FeRhCoGa (F-43m), (110) surface, 8.2 Å film; LDA; density of states N(E) averaged over approximately EF ± 0.2 eV 0.655 states/eV per atom; spin polarisation of the electronic states near the Fermi level -28.39 %; largest on-site spin moment 2.962 μB
ZrPd2In, (110)-cut slab, about 9 Å thick, with Mg for the outermost In; PBEsol; density of states N(E) averaged over approximately EF ± 0.2 eV 0.681 states/eV per atom
Ti2Pt3Zn2(10-11) (#166), 11.2 Å film; optB88-vdW; density of states N(E) averaged over approximately EF ± 0.2 eV 0.585 states/eV per atom
RbMnVCl6 (P312), (11-20) surface, 12.6 Å film; PBEsol; density of states N(E) averaged over approximately EF ± 0.2 eV 0.579 states/eV per atom; spin polarisation of the electronic states near the Fermi level 100 %; largest on-site spin moment 4.380 μB
CaAgGe2 (Pnma), (010) surface, 10.8 Å film; r2SCAN; density of states N(E) averaged over approximately EF ± 0.2 eV 0.368 states/eV per atom
Ag2GeSbS4(010) (#31), 12.0 Å film; PBEsol; density of states N(E) averaged over approximately EF ± 0.2 eV 0.180 states/eV per atom
RhNi2Al3(101) (#123), 13.8 Å film; HSE06; density of states N(E) averaged over approximately EF ± 0.2 eV 0.314 states/eV per atom
TiHg, (101)-cut slab, about 14 Å thick, with Ag for the outermost Hg; PBEsol (remark: doubtful); density of states N(E) averaged over approximately EF ± 0.2 eV 1.098 states/eV per atom; spin polarisation of the electronic states near the Fermi level 2.49 %; largest on-site spin moment 0.880 μB
MnFe6Al5 (Cmmm), (010) surface, 18.0 Å film; PBEsol; density of states N(E) averaged over approximately EF ± 0.2 eV 1.164 states/eV per atom; spin polarisation of the electronic states near the Fermi level -20.41 %; largest on-site spin moment 1.884 μB
Sc3Rh2(0001) (#164), 16.6 Å film; r²SCAN+rVV10; density of states N(E) averaged over approximately EF ± 0.2 eV 0.738 states/eV per atom
La3B2N4, (100)-cut slab, about 7 Å thick, with Y for the outermost La; HSE06; density of states N(E) averaged over approximately EF ± 0.2 eV 0.254 states/eV per atom
ZrAuZn2 (F-43m), (110) surface, 11.4 Å film; PBEsol; density of states N(E) averaged over approximately EF ± 0.2 eV 0.388 states/eV per atom
PtCu2(11-20) (#164), 4.0 Å film; HSE06; density of states N(E) averaged over approximately EF ± 0.2 eV 0.447 states/eV per atom
BaMnCoP2, (100)-cut slab, about 8 Å thick; r2SCAN (remark: doubtful); density of states N(E) averaged over approximately EF ± 0.2 eV 0.315 states/eV per atom; spin polarisation of the electronic states near the Fermi level 11.98 %; largest on-site spin moment 3.518 μB
Pd7Ag2 (#162); HSE06; density of states N(E) averaged over approximately EF ± 0.2 eV 0.895 states/eV per atom
CuAl2Se4 (#121); OFR2; density of states N(E) averaged over approximately EF ± 0.2 eV 0.602 states/eV per atom